1. amorphous-phase InGaZnO4, O atom (bonded to 1 In and 2 Ga; 3.03 Å from the defect) at an O vacancy with one H 3.5 Å away (charge -1; as H on metal; the missing O was bonded to 3 In and 1 Ga; the metals nearest to the vacant site are In at 1.6 Å, In at 1.8 Å, In at 2.2 Å, Zn at 3.5 Å and Ga at 3.6 Å): HSE06 on r2SCAN geometries (remark: such values missed their lab check; a learned potential made the glass; metals trap two of the electrons, and in HSE06 such forms are almost never as stable as charge +1) nuclear quadrupole coupling constant C_Q of ¹⁷O 6.29 MHz
2. amorphous In-Ga-O with In:Ga = 1:2, O atom (bonded to 3 Ga; 3.97 Å from the defect) at interstitial H (charge -1; as a hydroxyl; nearest metals Ga at 2.3 Å, Ga at 2.5 Å, Ga at 2.5 Å, Ga at 2.6 Å and In at 3.0 Å): LAK on r2SCAN geometries (remark: such values missed their lab check; a learned potential made the glass; metals trap two of the electrons, and in HSE06 such forms are almost never as stable as charge +1; includes a lasting rearrangement of the glass) nuclear quadrupole coupling constant C_Q of ¹⁷O 4.05 MHz
3. amorphous Ga-Zn-O with Ga:Zn = 1:5, O atom (bonded to 4 Zn; 2.61 Å from the defect) at interstitial H (charge -1; as H on metal; nearest metals Zn at 1.6 Å, Zn at 1.8 Å, Zn at 3.1 Å, Zn at 3.2 Å and Ga at 3.3 Å): r²SCAN (remark: such values missed their lab check; a learned potential made the glass; usually not the lowest form at this charge) nuclear quadrupole coupling constant C_Q of ¹⁷O -1.92 MHz, asymmetry parameter η of the electric field gradient tensor 0.39
4. amorphous Ga-Zn-O with Ga:Zn = 1:2, O atom (bonded to 1 Ga and 3 Zn; 2.83 Å from the defect) at an O vacancy holding two H (charge +2; as one H on metal and a hydroxyl; the missing O was bonded to 1 Ga and 3 Zn; nearest metals Ga at 1.7 Å, Zn at 2.1 Å, Zn at 2.3 Å, Zn at 2.9 Å and Ga at 3.4 Å): HSE06 on r2SCAN geometries (remark: such values missed their lab check; a learned potential made the glass) nuclear quadrupole coupling constant C_Q of ¹⁷O 2.71 MHz